Simulation summary

Q: What does HSE06 give for WScBa2O6 (R-3m)?
A: The magnitude of the largest W magnetic moment within atomic spheres is 0.41 Bohr magnetons.

Task: estimate the HSE06 result for C16H14Ag2CuN6 (C2/c).
Answer: magnitude of the largest Cu magnetic moment within atomic spheres 0.74 Bohr magnetons

Q: What does HSE06 give for FeTi2O10P2 (P2_1/c)?
A: The magnitude of the largest Fe magnetic moment within atomic spheres is 3.50 Bohr magnetons.

Task: estimate the HSE06 result for Ga2MnCl4 (Pbam).
Answer: magnitude of the largest Mn magnetic moment within atomic spheres 4.48 Bohr magnetons

Task: estimate the HSE06 result for CrAg2Rb3Cl9 (P-3m1).
Answer: magnitude of the largest Cr magnetic moment within atomic spheres 2.82 Bohr magnetons, magnitude of the largest Ag magnetic moment within atomic spheres 0.18 Bohr magnetons and magnitude of the largest Cl magnetic moment within atomic spheres 0.15 Bohr magnetons

Task: estimate the HSE06 result for VAlNaCl6 (P-31c).
Answer: magnitude of the largest V magnetic moment within atomic spheres 2.49 Bohr magnetons

Task: estimate the HSE06 result for Ni5HfO4(BO3)2 (Pnma).
Answer: magnitude of the largest Ni magnetic moment within atomic spheres 1.71 Bohr magnetons and magnitude of the largest O magnetic moment within atomic spheres 0.11 Bohr magnetons

Task: estimate the HSE06 result for Sr2FeHfO6 (P4/mmm).
Answer: magnitude of the largest Fe magnetic moment within atomic spheres 3.46 Bohr magnetons

Task: estimate the HSE06 result for K3Ca2MoO6 (C2/m).
Answer: magnitude of the largest Mo magnetic moment within atomic spheres 0.53 Bohr magnetons

Q: What does HSE06 give for Ta2MnCa2O8 (C2/c)?
A: The magnitude of the largest Mn magnetic moment within atomic spheres is 4.24 Bohr magnetons.

Q: What does HSE06 give for AgPbMn2Cl8 (P-1)?
A: The magnitude of the largest Mn magnetic moment within atomic spheres is 4.36 Bohr magnetons and the magnitude of the largest Ag magnetic moment within atomic spheres is 0.20 Bohr magnetons.

Q: What does HSE06 give for Ac3PdO6 (P-1)?
A: The magnitude of the largest Pd magnetic moment within atomic spheres is 0.46 Bohr magnetons and the magnitude of the largest O magnetic moment within atomic spheres is 0.19 Bohr magnetons.

Q: What does HSE06 give for Ti2AlAg2S6 (C2/m)?
A: The magnitude of the largest Ti magnetic moment within atomic spheres is 0.41 Bohr magnetons.

Q: What does HSE06 give for Li2SrPaF8 (I-4)?
A: The magnitude of the largest Pa magnetic moment within atomic spheres is 0.82 Bohr magnetons.

Q: What does HSE06 give for Co3NbP4O16 (Pm)?
A: The magnitude of the largest Co magnetic moment within atomic spheres is 3.05 Bohr magnetons and the magnitude of the largest O magnetic moment within atomic spheres is 0.16 Bohr magnetons.

Q: What does HSE06 give for PdPbNaO4 (C2/c)?
A: The magnitude of the largest Pd magnetic moment within atomic spheres is 0.56 Bohr magnetons and the magnitude of the largest O magnetic moment within atomic spheres is 0.17 Bohr magnetons.